Calculated properties

* bare Ru(0001) slab, reaction HfCl4 → HfCl3* + Cl* at a full inhibitor layer of aniline (bound by aniline → C6H6N* + ½ H2; 1.9 per nm²), less one molecule per cell,, A = 1.57 nm² per cell: r²SCAN+rVV10 Bader charge of the reacting Ru atom at the transition state 0.07 e, Bader charge of the reacting Hf atom at the transition state 2.04 e, Bader charge of the reacting Cl atom at the transition state -0.59 e